Calculated properties

W2S3Te, 2D sheet by GGA-PBEsol (remark: doubtful) -> electron affinity 4.2 eV